Calculated properties

According to r2SCAN, an O atom (bonded to 2 In and 2 Zn; 3.28 Å from the defect) at an O vacancy holding one H (charge +1; as H on metal; the missing O was bonded to 2 In and 2 Zn; nearest metals Zn at 1.7 Å, In at 2.5 Å, In at 2.7 Å, Zn at 2.8 Å and Ga at 3.1 Å) in amorphous In-Ga-Zn oxide (In:Ga:Zn = 5:1:3) (remark: not checked against measurements; a learned potential made the glass; includes a lasting rearrangement of the glass; without the cell's charged background, about 0.2 eV higher per unit of positive charge; with the core hole its sign may differ) has an initial-state O 1s binding-energy shift (relative to its element's mean in the defect-free film) of 0.01 eV and an initial-state O 1s binding-energy shift (relative to the same atom without the defect) of -0.10 eV.
According to r2SCAN, an O atom (bonded to 2 In, 1 Ga and 1 Zn; 3.58 Å from the defect) at interstitial H (charge -1; as a hydroxyl; nearest metals Zn at 2.6 Å, Ga at 2.6 Å, Ga at 2.7 Å, In at 3.3 Å and In at 3.3 Å) in a-InGaZnO (In:Ga:Zn = 1:3:2) (remark: not checked against measurements; a learned potential made the glass; metals trap two of the electrons, and in HSE06 such forms are almost never as stable as charge +1; without the cell's charged background, about 0.2 eV higher per unit of positive charge; with the core hole its sign may differ) has an initial-state O 1s binding-energy shift (relative to its element's mean in the defect-free film) of -0.36 eV and an initial-state O 1s binding-energy shift (relative to the same atom without the defect) of -0.24 eV.
According to r2SCAN, an O atom (neighbours Ga at 1.84 Å (which has 4 O), Ga at 2.05 Å (5 O), Zn at 2.07 Å (5 O), In at 2.30 Å (4 O); 2.94 Å from the defect) at interstitial H (charge -1; as H on metal; nearest metals In at 1.7 Å, Ga at 2.9 Å, In at 3.0 Å, In at 3.4 Å and In at 3.4 Å) in amorphous In-Ga-Zn oxide (In:Ga:Zn = 3:1:2) (remark: not checked against measurements; a learned potential made the glass; usually not the lowest form at this charge; without the cell's charged background, about 0.2 eV higher per unit of positive charge; with the core hole its sign may differ) has an initial-state O 1s binding-energy shift (relative to its element's mean in the defect-free film) of -0.01 eV and an initial-state O 1s binding-energy shift (relative to the same atom without the defect) of -0.41 eV.
According to r2SCAN, an O atom (bonded to 3 In and 1 Ga; 2.61 Å from the defect) at interstitial H (charge -1; as a hydroxyl; nearest metals In at 2.5 Å, Zn at 2.6 Å, In at 2.6 Å, Ga at 2.8 Å and Zn at 2.8 Å) in InGaZnO4 (amorphous, quench rate = 3 K/ps) (remark: not checked against measurements; a learned potential made the glass; it may ionize in a larger cell; metals trap two of the electrons, and in HSE06 such forms are almost never as stable as charge +1; without the cell's charged background, about 0.2 eV higher per unit of positive charge; with the core hole its sign may differ) has an initial-state O 1s binding-energy shift (relative to its element's mean in the defect-free film) of -0.32 eV and an initial-state O 1s binding-energy shift (relative to the same atom without the defect) of -0.10 eV.
According to r2SCAN, an O atom (bonded to 2 In and 1 Zn; 2.70 Å from the defect) at interstitial H (charge -1; as H on metal; nearest metals Zn at 1.7 Å, In at 1.8 Å, In at 2.7 Å, Zn at 3.3 Å and In at 3.4 Å) in amorphous In-Ga-Zn oxide (In:Ga:Zn = 1:3:6) (remark: not checked against measurements; a learned potential made the glass; usually not the lowest form at this charge; without the cell's charged background, about 0.2 eV higher per unit of positive charge; with the core hole its sign may differ) has an initial-state O 1s binding-energy shift (relative to its element's mean in the defect-free film) of -0.62 eV and an initial-state O 1s binding-energy shift (relative to the same atom without the defect) of -0.28 eV.
According to r2SCAN, an O atom (bonded to 1 In, 1 Ga and 2 Zn; 3.83 Å from the defect) at interstitial H (charge -1; as H on metal; nearest metals Zn at 1.7 Å, Zn at 1.9 Å, In at 2.2 Å, Zn at 2.7 Å and Ga at 3.5 Å) in amorphous In-Ga-Zn oxide (In:Ga:Zn = 1:1:2) (remark: not checked against measurements; a learned potential made the glass; usually not the lowest form at this charge; without the cell's charged background, about 0.2 eV higher per unit of positive charge; with the core hole its sign may differ) has an initial-state O 1s binding-energy shift (relative to its element's mean in the defect-free film) of -0.19 eV and an initial-state O 1s binding-energy shift (relative to the same atom without the defect) of -0.09 eV.
At the r2SCAN level, an O atom (bonded to 4 In; to 3 In without the defect; 2.67 Å from the defect) at an O vacancy holding two H (charge 0; as two H on metals; the missing O was bonded to 4 In; nearest metals In at 2.1 Å, In at 2.2 Å, In at 2.3 Å, In at 2.3 Å and In at 3.4 Å) in a-InGaZnO (In:Ga:Zn = 10:1:1) (remark: not checked against measurements; a learned potential made the glass; with the core hole its sign may differ) shows an initial-state O 1s binding-energy shift (relative to its element's mean in the defect-free film) of -0.12 eV and an initial-state O 1s binding-energy shift (relative to the same atom without the defect) of 0.01 eV.
According to r2SCAN, an O atom (bonded to 3 In; 3.36 Å from the defect) at interstitial H (charge +1; as a hydroxyl; nearest metals In at 2.6 Å, Ga at 2.6 Å, In at 2.6 Å, Ga at 2.6 Å and In at 2.9 Å) in amorphous In-Ga-Zn oxide (In:Ga:Zn = 2:1:1) (remark: not checked against measurements; a learned potential made the glass; includes a lasting rearrangement of the glass; without the cell's charged background, about 0.2 eV higher per unit of positive charge; with the core hole its sign may differ) has an initial-state O 1s binding-energy shift (relative to its element's mean in the defect-free film) of -0.27 eV and an initial-state O 1s binding-energy shift (relative to the same atom without the defect) of 0.10 eV.
According to r2SCAN, an O atom (bonded to 2 In and 2 Zn; 3.02 Å from the defect) at an O vacancy holding two H (charge 0; as two H on metals; the missing O was bonded to 2 In, 1 Ga and 1 Zn; nearest metals Zn at 1.9 Å, Ga at 2.1 Å, In at 2.5 Å, In at 3.1 Å and In at 3.6 Å) in a-InGaZnO (In:Ga:Zn = 3:2:1) (remark: not checked against measurements; a learned potential made the glass; with the core hole its sign may differ) has an initial-state O 1s binding-energy shift (relative to its element's mean in the defect-free film) of 0.36 eV and an initial-state O 1s binding-energy shift (relative to the same atom without the defect) of 0.00 eV.
At the r2SCAN level, an O atom (bonded to 3 Ga; 2.99 Å from the defect) at an O vacancy holding one H (charge +1; as H on metal; the missing O was bonded to 3 Ga; nearest metals Ga at 1.8 Å, Ga at 1.8 Å, Ga at 2.6 Å, Ga at 3.1 Å and Ga at 3.4 Å) in amorphous Ga2O3 (remark: not checked against measurements; a learned potential made the glass; without the cell's charged background, about 0.2 eV higher per unit of positive charge; with the core hole its sign may differ) shows an initial-state O 1s binding-energy shift (relative to its element's mean in the defect-free film) of 0.29 eV and an initial-state O 1s binding-energy shift (relative to the same atom without the defect) of 0.15 eV.
According to r2SCAN, an O atom (bonded to 3 In; 3.52 Å from the defect) at an O vacancy (charge 0; the missing O was bonded to 3 In and 1 Ga; nearest metals In at 2.1 Å, In at 2.1 Å, Ga at 2.2 Å, In at 2.4 Å and In at 2.6 Å) in amorphous In-Ga-Zn oxide (In:Ga:Zn = 3:1:1) (remark: not checked against measurements; a learned potential made the glass; it may ionize in a larger cell; with the core hole its sign may differ) has an initial-state O 1s binding-energy shift (relative to its element's mean in the defect-free film) of -0.45 eV and an initial-state O 1s binding-energy shift (relative to the same atom without the defect) of 0.03 eV.
At the r2SCAN level, an O atom (bonded to 1 In and 2 Ga; to 1 In and 3 Ga without the defect; 3.58 Å from the defect) at interstitial H (charge +1; as a hydroxyl; nearest metals Ga at 2.5 Å, Ga at 2.6 Å, In at 2.7 Å, Ga at 2.7 Å and In at 2.9 Å) in amorphous indium gallium oxide with an atomic In:Ga ratio of 1:2 (remark: not checked against measurements; a learned potential made the glass; includes a lasting rearrangement of the glass; without the cell's charged background, about 0.2 eV higher per unit of positive charge; with the core hole its sign may differ) shows an initial-state O 1s binding-energy shift (relative to its element's mean in the defect-free film) of -0.20 eV and an initial-state O 1s binding-energy shift (relative to the same atom without the defect) of 0.04 eV.
At the r2SCAN level, an O atom (bonded to 1 In, 1 Ga and 2 Zn; 2.91 Å from the defect) at an O vacancy (charge 0; the missing O was bonded to 3 In; nearest metals In at 1.6 Å, In at 2.0 Å, In at 2.2 Å, Ga at 3.0 Å and Zn at 3.2 Å) in a-InGaZnO (In:Ga:Zn = 4:2:3) (remark: not checked against measurements; a learned potential made the glass; with the core hole its sign may differ) shows an initial-state O 1s binding-energy shift (relative to its element's mean in the defect-free film) of -0.06 eV and an initial-state O 1s binding-energy shift (relative to the same atom without the defect) of 0.24 eV.
At the r2SCAN level, an O atom (bonded to 3 In and 1 Zn; 3.46 Å from the defect) at interstitial H (charge -1; as a hydroxyl; nearest metals Zn at 2.6 Å, In at 2.7 Å, In at 2.8 Å, In at 3.0 Å and Ga at 3.2 Å) in a-InGaZnO (In:Ga:Zn = 2:2:1) (remark: not checked against measurements; a learned potential made the glass; metals trap two of the electrons, and in HSE06 such forms are almost never as stable as charge +1; includes a lasting rearrangement of the glass; without the cell's charged background, about 0.2 eV higher per unit of positive charge; with the core hole its sign may differ) shows an initial-state O 1s binding-energy shift (relative to its element's mean in the defect-free film) of -0.13 eV and an initial-state O 1s binding-energy shift (relative to the same atom without the defect) of -0.29 eV.
At the r2SCAN level, an O atom (neighbours Zn at 2.04 Å (which has 5 O), In at 2.06 Å (5 O), Zn at 2.15 Å (5 O), In at 2.21 Å (5 O); 2.55 Å from the defect) at interstitial H (charge -1; as H on metal; nearest metals In at 1.8 Å, Zn at 1.9 Å, In at 2.5 Å, In at 2.8 Å and Zn at 2.8 Å) in amorphous indium zinc oxide with an atomic In:Zn ratio of 1:1 (remark: not checked against measurements; a learned potential made the glass; usually not the lowest form at this charge; without the cell's charged background, about 0.2 eV higher per unit of positive charge; with the core hole its sign may differ) shows an initial-state O 1s binding-energy shift (relative to its element's mean in the defect-free film) of -0.95 eV and an initial-state O 1s binding-energy shift (relative to the same atom without the defect) of -0.41 eV.
According to r2SCAN, an O atom (bonded to 1 In and 3 Zn; 3.98 Å from the defect) at an O vacancy (charge 0; the missing O was bonded to 2 In and 2 Zn; nearest metals In at 1.4 Å, Zn at 2.1 Å, In at 2.7 Å, Zn at 3.2 Å and Zn at 3.3 Å) in amorphous In-Zn oxide (In:Zn = 1:3) (remark: not checked against measurements; a learned potential made the glass; includes a lasting rearrangement of the glass; with the core hole its sign may differ) has an initial-state O 1s binding-energy shift (relative to its element's mean in the defect-free film) of 0.15 eV and an initial-state O 1s binding-energy shift (relative to the same atom without the defect) of 0.12 eV.